When Si on Hf's site next to interstitial O in HfO2 (Pca21) (charge +1, spin 1/2, about C1 symmetry, nucleus: O with 1 O at 1.31 Å and 2 Hf at 2.25 to 2.26 Å, 1.31 Å from the atom with the most spin) is calculated with HSE (remark: the electron may be partly the host's own), the atomic p spin population ρp (PAW sphere) is 0.240 electrons.